Simulation summary

Task: estimate the MACE-MPA-0+D3(BJ) (machine-learned potential) result for a neutral bismuth vacancy (V_Bi) (site 6 of 6) in Bi6Te5Se (space group P3m1) (36-atom cell, chemical potentials of the pure elements).
Answer: formation energy E_f 1.29 eV

Q: What does PBEsol give for a neutral tantalum-on-hafnium antisite (Ta_Hf) in ZrTa2HfN2 (space group P4mm) (24-atom cell, chemical potentials of the pure elements)?
A: The formation energy E_f is 0.42 eV.

Task: estimate the PBE result for a neutral oxygen interstitial (O_i) in wurtzite AlN (space group P63mc) (aluminum-rich, 36 atoms/cell).
Answer: formation energy E_f 1.41 eV

Task: estimate the r²SCAN result for a neutral C interstitial in smithsonite (ZnCO3) (space group R-3c) (40-atom cell, from the pure elements).
Answer: formation energy E_f 4.91 eV

Task: estimate the RPBE+D3 result for a neutral hydrogen interstitial (H_i) in InGa2Al3N6 (space group P3m1) (36-atom cell, chemical potentials of the pure elements) (remark: doubtful: it includes the strain energy of another functional's geometry).
Answer: formation energy E_f 2.09 eV

Q: What does rVV10 give for a neutral Cu interstitial in WTaS3Se (space group P3m1) (36-atom cell, from the pure elements)?
A: The formation energy E_f is 1.50 eV.

Q: What does PET-OMat-S+D3(BJ) (machine-learned potential) give for a neutral cadmium vacancy (V_Cd) (site 3 of 3) in Cd3ZnS4 (space group P3m1) (-2.4% biaxial strain in the (0001) plane of the ordered structure, 32-atom supercell, referenced to the pure elements)?
A: The formation energy E_f is 3.18 eV.

Q: What does PET-OMat-S (machine-learned potential) give for a neutral Ti vacancy (6-fold site) in Ti3C2Si (space group P63/mmc) (48-atom cell, from the pure elements)?
A: The formation energy E_f is 7.18 eV.

Q: What does PBE give for a neutral Hf vacancy in rock-salt HfN (space group Fm-3m) (32-atom cell, N-rich)?
A: The formation energy E_f is -1.67 eV.

Q: What does optB86b-vdW give for a neutral hydrogen interstitial (H_i) in WMoS2Te2 (space group P-6m2) (24-atom cell, chemical potentials of the pure elements) (remark: doubtful: it includes the strain energy of another functional's geometry)?
A: The formation energy E_f is 0.33 eV.

Task: estimate the PBE result for a neutral Mo-on-Ti antisite in Ti2WMoAl12 (space group I4/mmm) (32-atom cell, from the pure elements) (remark: doubtful: it includes the strain energy of another functional's geometry).
Answer: formation energy E_f 0.39 eV

Q: What does r2SCAN+D3(BJ) give for a neutral O vacancy (next to 2 Hf and 1 V) in Hf2TiVO8 (space group P1) (36-atom cell, from the pure elements) (remark: doubtful: it includes the strain energy of another functional's geometry)?
A: The formation energy E_f is 5.90 eV.

Task: estimate the PBEsol result for a neutral N vacancy (next to 1 Hf, 3 Ti and 2 Zr) in HfZr2Ti3N6 (space group P1) (36-atom cell, from the pure elements).
Answer: formation energy E_f 3.04 eV

Q: What does PBE give for a neutral hafnium vacancy (V_Hf) in Hf2GaSb3 (space group P-4m2) (24-atom cell, chemical potentials of the pure elements) (remark: doubtful: it includes the strain energy of another functional's geometry)?
A: The formation energy E_f is 2.97 eV.

Q: What does revPBE give for a neutral sulfur-on-selenium antisite (S_Se) (site 1 of 2) in Zn2SeS (space group P3m1) (32-atom cell, chemical potentials of the pure elements) (remark: doubtful: it includes the strain energy of another functional's geometry)?
A: The formation energy E_f is -0.35 eV.

Task: estimate the PET-MAD-S 1.6 (machine-learned potential) result for a neutral Al interstitial in TiNbAlC (space group P-3m1) (32-atom cell, from the pure elements).
Answer: formation energy E_f 1.52 eV

Task: estimate the rev-vdW-DF2 result for a neutral S vacancy in TaWSSe3 (space group P3m1) (24-atom cell, from the pure elements).
Answer: formation energy E_f 3.34 eV

Task: estimate the PBEsol result for a neutral Al vacancy in Ga3AlN2As2 (space group Cmm2) (32-atom cell, from the pure elements).
Answer: formation energy E_f 2.42 eV

Q: What does PBE give for a neutral barium vacancy (V_Ba) in ThCr2Si2-type BaPd2As2 (space group I4/mmm) (25-atom cell, chemical potentials of the pure elements)?
A: The formation energy E_f is 3.49 eV.

Q: What does r²SCAN give for a neutral niobium vacancy (V_Nb) (site 2 of 3) in TaNb3P4 (space group Pm) (32-atom cell, chemical potentials of the pure elements) (remark: doubtful: it includes the strain energy of another functional's geometry)?
A: The formation energy E_f is 2.40 eV.

Task: estimate the optB88-vdW result for a neutral hydrogen interstitial (H_i) in hcp Li (space group P63/mmc) (48-atom cell, chemical potentials of the pure elements) (remark: doubtful: it includes the strain energy of another functional's geometry).
Answer: formation energy E_f -0.72 eV

Task: estimate the r²SCAN result for a neutral germanium-on-silicon antisite (Ge_Si) (site 12 of 13) in Ge3Si13 (space group Pm) (silicon-rich, 32 atoms/cell) (remark: doubtful: it includes the strain energy of another functional's geometry).
Answer: formation energy E_f -0.08 eV

Q: What does PBE give for a neutral copper interstitial (Cu_i) in HgZnS2 (space group P63mc) (32-atom cell, chemical potentials of the pure elements) (remark: doubtful: it includes the strain energy of another functional's geometry)?
A: The formation energy E_f is 1.80 eV.

Q: What does LDA give for a neutral titanium vacancy (V_Ti) in B2 TiRu (space group Pm-3m) (ruthenium-rich, 32 atoms/cell) (remark: doubtful: it includes the strain energy of another functional's geometry)?
A: The formation energy E_f is 2.98 eV.